Simulation summary

formula & space group & case & theory & remark & result \\
\hline
amorphous In-Ga mixed oxide with a molar In-to-Ga ratio of 2:1 & - & O atom (bonded to 3 In and 1 Ga; 3.10 Å from the defect) at interstitial H (charge +1; as a hydroxyl; nearest metals In at 2.5 Å, In at 2.5 Å, In at 2.8 Å, In at 3.0 Å and In at 3.1 Å) & DFT-r2SCAN & such values missed their lab check; a learned potential made the glass; the sign means little, as η is near 1 & quadrupole coupling C_Q of ¹⁷O 2.87 MHz; field-gradient asymmetry η 0.96 \\
monoclinic zirconia & - & Nb substitutional on Zr paired with a Sc substitutional on Zr, charge +1, spin 1/2, about C1 symmetry, nucleus: Zr with 7 O at 2.06 to 2.26 Å, 2.26 Å from the atom with the most spin & r2SCAN on HSE06 geometries & a lower, rearranged state exists; the isotropic part is numerically unsure by about 3 MHz; the isotropic part lacks core polarization; in a test radical the isotropic part was over 25% off the all-electron value & isotropic ⁹¹Zr hyperfine coupling a 8.78 MHz \\
In-Ga-Zn oxide (amorphous, 3:1:1 metal atomic ratio) & - & O atom (bonded to 2 In and 2 Zn; 2.97 Å from the defect) at an O vacancy holding one H (charge +1; as H on metal; the missing O was bonded to 3 In and 1 Zn; nearest metals In at 2.1 Å, In at 2.2 Å, Zn at 2.6 Å, In at 2.7 Å and Zn at 2.9 Å) & LAK on r2SCAN geometries & such values missed their lab check; a learned potential made the glass & quadrupole coupling C_Q of ¹⁷O 3.14 MHz \\
bare rutile-phase SnO2 (110) substrate & - & C atom (in C5H7O2; bonded to O and 2 C; one of 2 alike) of reacted acetylacetone (enol) (split into C5H7O2 (on Sn) and H (on O)), θ = 0.78 nm⁻² & r2SCAN ΔSCF on r2SCAN+rVV10 geometries & not checked against measurements; other products may be lower; less sure, as electrons probably drifted into a level that the hole pulls down & core-level C 1s binding-energy shift (relative to C bonded to O and 2 C in gaseous Hacac, C-O 1.25 Å, C-C 1.43 to 1.50 Å) 0.05 eV; final-state (screening) part of the C 1s shift (relative to C bonded to O and 2 C in gaseous Hacac, C-O 1.25 Å, C-C 1.43 to 1.50 Å) -1.54 eV \\
niobium carbide & Fm-3m & vanadium interstitial defect & optB86b-vdW on r2SCAN geometries & not checked against measurements & solution energy (against bulk V) 6.32 eV \\
sublimation 1/2 Li2(C10H18N3)2(s) → LiC10H18N3(g) (C10H18N3 has SMILES CN(C)Cc1ccc(CN(C)C)[n-]1) & - & crystal of discrete molecules packed in P21/c, 4 f.u. in the primitive cell & PBE0-D4//rev-vdW-DF2 & the same calculation in rev-vdW-DF2 missed its lab check on differences between like compounds & static sublimation energy (no vibrations) 191.3 kJ/mol; sublimation enthalpy at 298 K (estimated as the static energy minus 2RT) 186.3 kJ/mol \\
wurtzite gallium nitride & - & Ca substitutional on Ga paired with a Cd substitutional on Ga, charge +1, spin 3/2, about C1 symmetry, nucleus: Ga with 4 N at 1.92 to 1.96 Å, 1.96 Å from the atom with the most spin, the lower in isotropic coupling's size of 2 such & DFT-HSE06 & a state with opposed spins is lower; the ground state is unsure & quadrupole coupling eQVzz/h of ⁶⁹Ga 22.2 MHz; field-gradient asymmetry η 0.25; net spin on the atom (in its Voronoi cell) -0.008 electrons; net s spin on the atom (in its PAW sphere) -0.006 electrons; net p spin on the atom (in its PAW sphere) -0.011 electrons; net d spin on the atom (in its PAW sphere) 0.008 electrons \\
bixbyite indium oxide & Ia-3 & Sn substitutional on In paired with an O vacancy, In site surrounded by 6 O atoms averaging 2.19 Å away, m_tot(q = +3) = 0 μB, m_tot(q = +2) = 1 μB & HISS & one charge is never the lowest (negative U); the pair isn't bound at some charges; such values missed their lab check & relaxation energy (charge +3, from the geometry of charge +2) 0.82 eV; Huang Rhys factor (charge +3, from the geometry of charge +2) 25; effective phonon energy (charge +3, along the +3/+2 configuration coordinate) 27 meV; effective phonon energy (charge +2, along the +3/+2 configuration coordinate) 23 meV \\
fluorinated m-HfO2(-111), F areal density 18.3 × 10¹⁴ cm⁻² & - & reaction Hf* + 4 F* + 4 C2H6(g) → Hf vacancy + Hf(C2H5)4(g) + 4 HF(g) at a top Hf atom (originally bonded to 6 F; already out on the surface, 6.3 Å from its lattice site), after surface restructuring, in a cell of 1.31 nm² & rev-vdW-DF2//r2SCAN+rVV10 & r2SCAN+rVV10 missed its lab check on which materials etch; the surface has many rebuilt forms, and lower ones may exist; the surface is metastable, as it has a lower form & overall reaction energy per atom removed 11.91 eV \\
monoclinic hafnium oxide & P21/c & Nb substitutional on Hf paired with a Sn substitutional on Hf, charge 0, spin 1/2, about C1 symmetry, nucleus: O with 1 Nb at 1.98 Å, 1 Hf at 2.09 Å and 1 Sn at 2.12 Å, 1.98 Å from the atom with the most spin & DFT-HSE06 & - & principal ¹⁷O hyperfine value (smallest in size) 1.07 MHz; principal ¹⁷O hyperfine value (middle in size) 4.16 MHz; principal ¹⁷O hyperfine value (largest in size) 7.75 MHz; core-polarization part of the isotropic ¹⁷O hyperfine coupling -1.89 MHz \\
thermal ALD of HfN on Hf/N-terminated HfN(100) from Hf(N(CH3)2)3Cp, then NH3, then H2 & - & doses: 10 Pa for 2 s then 100 Pa for 10 s then 100 Pa for 10 s, with 5 s purges & a mean-field microkinetic model on optB88-vdW//rev-vdW-DF2 (worse than guessing on published processes) & this model missed its lab check; the model lacks some of a nitride's states, so a lack of growth may be false; growth from the precursor alone may be false; the model has no sink for the precursor's carbon, so any that stays limits growth; saturation is unsure, as dense layers rebuild the surface; no growth of HfN; that may be false, as this functional puts deposition too far uphill & net Hf growth per cycle (100 °C) 0.00 atoms/nm²; net N growth per cycle (100 °C) 0.0091 atoms/nm²; net Hf growth per cycle (400 °C) 0.038 atoms/nm²; net N growth per cycle (400 °C) 0.049 atoms/nm² \\
diffusive transport of bismuth along the Σ3[1-10](111) symmetric tilt GB in copper (fcc) & - & - & DFT-PBEsol & the same calculation in r2SCAN missed its lab check & activation energy including any defect formation (along [1-10]) 1.51 eV; activation energy including any defect formation (along [11-2]) 1.51 eV; activation energy in the easiest direction minus the bulk's -0.05 eV; activation energy in the easiest direction minus the bulk's, plus the segregation energy -0.02 eV \\
amorphous Ga-Zn mixed oxide with a molar Ga-to-Zn ratio of 1:1 & - & Ga atom (bonded to 4 O at 1.83 to 1.89 Å) (the 3rd highest in coupling of 3 such), pristine structure from quench run 7 & r2SCAN with semicore states & such values missed their lab check; a learned potential made the glass & quadrupole coupling C_Q of ⁷¹Ga 16.0 MHz \\
rearranged form of fluorinated β-Ga2O3(010), with terminal F and bridging F & - & recoil ejection of O from the surface, kick 50° from the outward normal at a random open azimuth to the O atom with 3 O-Ga bonds to the surface, 1.75 Å below the highest atom, 1.37 nm² cell at 0 K, single trajectory after a 12.45 eV recoil & r2SCAN molecular dynamics & - & force pulling the O back (at 82.7 fs) 0.13 eV/Å \\
Sc/P co-substituted Pca2₁ HfO2 (Sc on 6.25% of cation sites, P on 6.25% of cation sites) & - & fully relaxed Hf28Sc2P2O64 supercell, one special quasi-random structure & r2SCAN+rVV10 & not checked against measurements & mean optical permittivity 4.60 \\
zinc blende gallium arsenide & F-43m & antisite Ga on the As sublattice paired with a Mg substitutional on Ga, charge -1, atom: Mg with 3 As at 2.52 to 2.53 Å and 1 Ga at 2.93 Å, part of the defect & HSE06 ΔSCF on r2SCAN geometries & such values missed their lab check, which had only other elements; one k-point can split like atoms by about 0.3 eV; the frozen core may make Mg's shifts 10 to 20% too large & core-level Mg 2p binding-energy shift (relative to Mg on Ga's site at charge -1) 0.81 eV \\